{"formula": "La-substituted wurtzite GaN (16.7% cation-site substitution)", "case": "Ga40La8N48 SQS (one configuration), (0001) film strained biaxially by -1%, homogeneous +P to -P or reverse switching through the layered hexagonal structure", "xc": "DFT-LDA", "remark": "not checked against measurements", "switching barrier [meV per formula unit]": 467.1, "energy of the reversed state relative to the start, with the dopants left in place [meV per formula unit]": 11.0, "spontaneous polarization (half the charge switched along c) [μC/cm²]": 126.7}
{"formula": "(101)-oriented alpha-cristobalite SiO2 with a silanol number of 4.9 OH/nm2 (all single silanols)", "case": "reaction O-SiHCl2* + H → O-SiCl2* + H2 (hydrogen abstraction by a radical; following O-H* + SiHCl3 → O-SiHCl2* + HCl; the grafted Si is bonded to one O of the surface), 1.63 nm² surface cell", "xc": "transition-state theory on HSE06-D3(BJ)//r²SCAN+rVV10 with a ωB97M-V cluster correction", "remark": "not checked against measurements", "log10 of the rate of crossing the barrier in s⁻¹ (from the gas at 1 Torr, per free site, 100 °C)": 3.6, "log10 of the rate of crossing the barrier in s⁻¹ (from the gas at 1 Torr, per free site, 200 °C)": 4.2, "log10 of the rate of crossing the barrier in s⁻¹ (from the gas at 1 Torr, per free site, 300 °C)": 4.5, "log10 of the rate of crossing the barrier in s⁻¹ (from the gas at 1 Torr, per free site, 400 °C)": 4.8}
{"formula": "gaseous HfCl4(SMe2)", "case": "name: tetrachloro(dimethyl sulfide)hafnium", "xc": "ωB97M-V//ωB97X-D3(BJ)", "S 3p share of the orbital emptied by vertical ionization [%]": 68, "Cl 3p share of the orbital emptied by vertical ionization [%]": 18, "H 1s share of the orbital emptied by vertical ionization [%]": 8, "root-mean-square radius of the orbital emptied by vertical ionization [Å]": 2.1}
{"formula": "extra Ru atom in borophosphosilicate glass at a 3:2:14 ratio of B to P to Si", "case": "charge state +3, averaged over the lowest-energy site in each cell", "xc": "r2SCAN meta-GGA", "remark": "the glass is a bond-switching model", "Bader charge of Ru [e]": 1.60, "net spin moment [μB]": 2}